Task: estimate the r2SCAN+rVV10 result for Au_4 on clean ZrN(100) (lowest-energy structure lying parallel to the surface).
Answer: minimum Au-Au interatomic distance in the cluster 2.90 Å, d_min to surface Zr 2.78 Å, net Bader charge of the cluster -2.40 e, cluster net spin magnetic moment from Hirshfeld analysis 0.0 μB and E_adh (vs. isolated cluster at its as-adsorbed geometry, positive if bound) 9.32 eV

Task: estimate the PBEsol result for Au_3 cluster on the bare TiN(111) surface with Ti as the outermost layer (lowest-energy non-flat-lying structure) (remark: the program warned about an electronic state; the slab's magnetism may be an artefact).
Answer: minimum Au-Au interatomic distance in the cluster 2.64 Å, d_min to surface Ti 2.66 Å, net Bader charge of the cluster -1.83 e, cluster net spin magnetic moment from Hirshfeld analysis 0.2 μB and E_adh (vs. isolated cluster at its as-adsorbed geometry, positive if bound) 7.84 eV

Q: What does r2SCAN+rVV10 give for a 6-atom Au cluster on bare WC(0001), ending in W (lowest flat-lying form)?
A: The minimum Au-Au interatomic distance in the cluster is 2.84 Å, the d_min to surface W is 2.65 Å, the net Bader charge of the cluster is -2.94 e, the cluster net spin magnetic moment from Hirshfeld analysis is 0.0 μB and the E_adh (vs. isolated cluster at its as-adsorbed geometry, positive if bound) is 14.30 eV.

Task: estimate the r2SCAN+rVV10 result for a 4-atom Au cluster on graphene (lowest flat-lying form).
Answer: minimum Au-Au interatomic distance in the cluster 2.60 Å, d_min to surface C 3.06 Å, net Bader charge of the cluster 0.00 e, cluster net spin magnetic moment from Hirshfeld analysis 0.0 μB and E_adh (vs. isolated cluster at its as-adsorbed geometry, positive if bound) 0.85 eV

Task: estimate the r2SCAN+rVV10 result for cluster of 2 Au atoms on Pt(111) (lowest-energy structure lying parallel to the surface) (remark: the program warned about an electronic state).
Answer: minimum Au-Au interatomic distance in the cluster 2.75 Å, d_min to surface Pt 2.67 Å, net Bader charge of the cluster 0.01 e, cluster net spin magnetic moment from Hirshfeld analysis 0.0 μB and E_adh (vs. isolated cluster at its as-adsorbed geometry, positive if bound) 4.74 eV

Task: estimate the PBEsol result for cluster of 5 Au atoms on Ti(0001) (lowest-energy non-flat-lying structure) (remark: the program warned about an electronic state; the slab's magnetism may be an artefact).
Answer: minimum Au-Au interatomic distance in the cluster 2.78 Å, d_min to surface Ti 2.59 Å, cluster net spin magnetic moment from Hirshfeld analysis 0.0 μB and E_adh (vs. isolated cluster at its as-adsorbed geometry, positive if bound) 13.91 eV

Task: estimate the r2SCAN+rVV10 result for cluster of 5 Au atoms on Cu(100) (lowest-energy non-flat-lying structure).
Answer: minimum Au-Au interatomic distance in the cluster 2.69 Å, d_min to surface Cu 2.48 Å, net Bader charge of the cluster -1.26 e, cluster net spin magnetic moment from Hirshfeld analysis 0.0 μB and E_adh (vs. isolated cluster at its as-adsorbed geometry, positive if bound) 10.94 eV

Q: What does r2SCAN+rVV10 give for a 4-atom Au cluster on Al(111) (lowest flat-lying form)?
A: The minimum Au-Au interatomic distance in the cluster is 2.87 Å, the d_min to surface Al is 2.49 Å, the cluster net spin magnetic moment from Hirshfeld analysis is 0.0 μB and the E_adh (vs. isolated cluster at its as-adsorbed geometry, positive if bound) is 9.41 eV.

Q: What does r2SCAN+rVV10 give for a 5-atom gold cluster supported on hydroxylated α-Al2O3(0001) bearing 15.3 bridging OH per square nanometre (lowest-energy structure lying parallel to the surface) (remark: the flat form isn't level)?
A: The minimum Au-Au interatomic distance in the cluster is 2.60 Å, the d_min to surface O is 2.25 Å, the net Bader charge of the cluster is -0.06 e, the cluster net spin magnetic moment from Hirshfeld analysis is 0.9 μB and the E_adh (vs. isolated cluster at its as-adsorbed geometry, positive if bound) is 1.63 eV.

Q: What does r2SCAN+rVV10 give for Au_4 on clean GaAs(110) (lowest-energy non-flat-lying structure)?
A: The minimum Au-Au interatomic distance in the cluster is 2.58 Å, the d_min to surface As is 2.38 Å, the net Bader charge of the cluster is -0.63 e, the cluster net spin magnetic moment from Hirshfeld analysis is 0.0 μB and the E_adh (vs. isolated cluster at its as-adsorbed geometry, positive if bound) is 4.90 eV.

Q: What does r2SCAN+rVV10 give for a 4-atom Au cluster on bare Ge(100), with buckled dimers (p(2×2)) (lowest flat-lying form) (remark: the flat form isn't level)?
A: The minimum Au-Au interatomic distance in the cluster is 2.62 Å, the d_min to surface Ge is 2.41 Å, the net Bader charge of the cluster is -0.93 e, the cluster net spin magnetic moment from Hirshfeld analysis is 0.0 μB and the E_adh (vs. isolated cluster at its as-adsorbed geometry, positive if bound) is 6.78 eV.

Q: What does r2SCAN+rVV10 give for Au_6 on clean TiC(100) (lowest-energy structure lying parallel to the surface)?
A: The minimum Au-Au interatomic distance in the cluster is 2.66 Å, the d_min to surface C is 2.15 Å, the net Bader charge of the cluster is -0.93 e, the cluster net spin magnetic moment from Hirshfeld analysis is 0.0 μB and the E_adh (vs. isolated cluster at its as-adsorbed geometry, positive if bound) is 6.52 eV.

Q: What does r2SCAN+rVV10 give for a supported Au_3 cluster on SiC(0001) (4H polytype, one terminal H on every top Si site) (most stable isomer identified, with any surface reaction) (remark: it reacts with the surface, and a lower structure may well be missing)?
A: The minimum Au-Au interatomic distance in the cluster is 2.64 Å, the d_min to surface H is 1.68 Å, the net Bader charge of the cluster is -0.71 e, the cluster net spin magnetic moment from Hirshfeld analysis is 0.5 μB and the E_adh (vs. isolated cluster at its as-adsorbed geometry, positive if bound) is 3.11 eV.

Q: What does PBEsol give for 2-atom Au cluster on the unpassivated (001) surface of β-Mo2N-type tetragonal W2N (lowest-energy structure lying parallel to the surface) (remark: the surface is metastable, as it has a lower form)?
A: The minimum Au-Au interatomic distance in the cluster is 2.70 Å, the d_min to surface W is 2.69 Å, the net Bader charge of the cluster is -0.82 e, the cluster net spin magnetic moment from Hirshfeld analysis is 0.0 μB and the E_adh (vs. isolated cluster at its as-adsorbed geometry, positive if bound) is 4.74 eV.

Q: What does r2SCAN+rVV10 give for Au cluster with 2 atoms on a free-standing MoS2 single layer containing V_S at one in 16 top S sites (lowest-energy structure lying parallel to the surface)?
A: The minimum Au-Au interatomic distance in the cluster is 2.55 Å, the d_min to surface S is 2.53 Å, the net Bader charge of the cluster is 0.06 e, the cluster net spin magnetic moment from Hirshfeld analysis is 0.0 μB and the E_adh (vs. isolated cluster at its as-adsorbed geometry, positive if bound) is 1.23 eV.

Q: What does r2SCAN+rVV10 give for a 4-atom Au cluster on Ir(111) (lowest heaped or upright form)?
A: The minimum Au-Au interatomic distance in the cluster is 2.68 Å, the d_min to surface Ir is 2.64 Å, the net Bader charge of the cluster is -0.21 e, the cluster net spin magnetic moment from Hirshfeld analysis is 0.0 μB and the E_adh (vs. isolated cluster at its as-adsorbed geometry, positive if bound) is 8.62 eV.